Simulation summary

Formula, Space group, Functional, Long-wave birefringence by independent particles, Long-wave refractive index by independent particles
BaNb2O4, Pmmn, "r²SCAN+rVV10 with independent particles and HSE06's gap, at long wavelengths", 0.657, 2.77